First-principles data

At the r2SCAN+D4 level, Zn2SeTe [P-4m2, No. 115] (under biaxial strain of -2.4% in the (001) plane) shows a volume of 25 Å³ per atom.
At the CHGNet 0.3.0 (machine-learned potential) level, ScAlN2 [P4/nmm] shows a volume of 10 Å³ per atom.